DFT results

HISS run on Zn3Al in #12 finished: volume = 15 Å³ per atom
DFT (r2SCAN) run on La3AgO6 in #10 finished: hole mass (harmonic mean over directions) = 2.360 m_e
DFT (r2SCAN) run on Nb2N in #136 finished: resistivity times mean free path, ρλ (along c) = 9.246 10⁻¹⁶ Ω m²
rigid-ion Morse (force field) run on LiScSn2O6 in #146, +1.2% [0001] uniaxial strain (remark: without LO-TO splitting) finished: highest zone-center phonon frequency = 785 cm⁻¹
HISS run on LiC2HO2 in P-1, +3% uniaxial strain along [100] finished: theoretical smallest direct gap = 5.302 eV
DFT (PBEsol) run on SrCaZrPbO6 in R3 finished: static dielectric constant = 22
DFT (PBEsol) run on LiScSeTe in #160 finished: volume = 22 Å³ per atom
hybrid DFT (HSE06) run on ZrMoZn4 in #216, biaxially strained by +0.5% in the (111) plane finished: density of states within about 0.2 eV of the Fermi level = 0.335 states/eV per atom, energy relative to the unstrained cell = 0.665 meV/atom, mean in-plane stress, positive in tension = 1.373 GPa